Calculated properties

Q: What does HSE06 with spin-orbit coupling where it matters, averaged at 300 K, over all directions give for ordered In₀.₅Al₀.₅N in Pna2₁?
A: The HSE06 mean hole effective mass mh* is 2.05 mₑ.

Task: estimate the r²SCAN with independent particles and HSE06's gap result for Li₈Ca₅MgSi₄N₁₂ in P2/m (gap: HSE06, wavelength: 589, thickness: 500).
Answer: variation of the optical absorption onset with polarisation 0.23 eV, α(589 nm) 0.00 per μm, maximum theoretical power conversion efficiency (PCE) of a solar absorber layer 500 nm thick 0.0 %, high-frequency dielectric constant ε∞ in the independent-particle approximation 4.28 and Abbe number (νd) 27.0

Task: estimate the DFT-r2SCAN result for a (0001) slab of Pt₃In₂ in P6₃/mmc.
Answer: surface formation energy 1.05 J/m^2

Task: estimate the DFT-r2SCAN result for MgBeTe₂ in I-42d.
Answer: density ρ 4.32 g cm⁻³, decomposition energy ΔEd (compound minus competing phases) 39 meV/atom and cohesion energy 3.24 eV atom⁻¹